Computed values

HCO adsorbed on Ru(10-15) in the presence of 1.8 preadsorbed ethylbenzene molecules per nm², 1.69 nm² cell, PhEt: ethylbenzene / rev-vdW-DF2 / shortest bond from adsorbate C to surface Ru 1.94 Å / shortest bond from adsorbate O to surface Ru 2.09 Å / C-H bond length within the adsorbate 1.12 Å / C-O bond length within the adsorbate 1.29 Å